Computed values

Formula, Symmetry, Method, Surface energy [J/m2]
Al3Pd2Sm (11-21) surface, P6/mmm, r2SCAN, 1.57